Relaxed structures from a DFT study of the gas-phase protolysis ReCl5 + HN(CH3)2 → Re(N(CH3)2)Cl4 + HCl

They can include metastable forms and fragments. Learned potentials proposed many of the starting structures.

A free molecule (2 C, 4 Cl, 6 H, 1 N and 1 Re atoms, triplet), relaxed in ωB97X-D3(BJ):
14
pbc="F F F"
Re 0.78 1.378 -0.137
C -0.659 -0.946 -1.13
H 0.002 -1.796 -1.363
H -0.728 -0.295 -2.007
H -1.661 -1.316 -0.865
N -0.119 -0.212 0.02
C -0.368 -0.868 1.309
H -1.407 -0.677 1.621
H -0.211 -1.95 1.182
H 0.313 -0.486 2.075
Cl 2.84 1.152 0.767
Cl 0.046 2.233 1.88
Cl 1.723 0.892 -2.189
Cl -0.551 2.89 -1.163

A free molecule (2 C, 4 Cl, 6 H, 1 N and 1 Re atoms, singlet), relaxed in ωB97X-D3(BJ):
14
pbc="F F F"
Re -0.434 -1.497 -0.327
C -0.87 1.357 0.035
H -1.151 1.613 1.068
H -0.368 2.216 -0.437
H -1.772 1.105 -0.531
N 0.065 0.226 0.05
C 1.44 0.605 0.395
H 2.016 -0.271 0.707
H 1.924 1.063 -0.483
H 1.402 1.334 1.219
Cl -2.555 -1.28 0.558
Cl -1.345 -1.571 -2.392
Cl 1.578 -2.08 -1.294
Cl 0.068 -2.821 1.432

The reactants' complex (2 C, 5 Cl, 7 H, 1 N and 1 Re atoms, triplet), relaxed in ωB97X-D3(BJ):
16
pbc="F F F"
Re -0.128 -0.869 1.585
Cl -0.036 1.236 2.453
Cl -0.275 -2.031 3.46
Cl 2.187 -0.905 1.643
Cl -0.03 -2.518 0.056
Cl -2.431 -0.726 1.411
C -0.875 -0.023 -1.546
H -0.262 -0.789 -2.035
H -1.831 -0.465 -1.241
H -1.053 0.802 -2.254
N -0.162 0.489 -0.357
H -0.723 1.247 0.024
C 1.156 1.041 -0.732
H 1.043 1.775 -1.545
H 1.803 0.219 -1.064
H 1.618 1.518 0.141

The reactants' complex (2 C, 5 Cl, 7 H, 1 N and 1 Re atoms, triplet), relaxed in ωB97X-V:
16
pbc="F F F"
Re -0.128 -0.848 1.543
Cl -0.011 1.252 2.448
Cl -0.295 -2 3.437
Cl 2.192 -0.911 1.614
Cl -0.026 -2.534 0.042
Cl -2.439 -0.694 1.38
C -0.871 -0.037 -1.529
H -0.25 -0.788 -2.033
H -1.826 -0.489 -1.235
H -1.052 0.805 -2.218
N -0.158 0.462 -0.326
H -0.723 1.224 0.047
C 1.152 1.037 -0.719
H 1.007 1.772 -1.528
H 1.806 0.227 -1.069
H 1.621 1.522 0.146
